First-principles data

DFT-r2SCAN predicts that wollastonite (CaSiO3) [P-1] has a constant-volume temperature coefficient of the bandgap at room temperature of -0.97 meV/K, an electron-phonon zero-point renormalization of the band gap (fixed lattice) of -720 meV and an electron-phonon renormalization of the band gap at room temperature (fixed lattice) of -881 meV. DFT-r2SCAN gives spinel MgSc2Te4 a constant-volume temperature coefficient of the bandgap at room temperature of -0.10 meV/K, an electron-phonon zero-point renormalization of the band gap (fixed lattice) of -46 meV and an electron-phonon renormalization of the band gap at room temperature (fixed lattice) of -62 meV.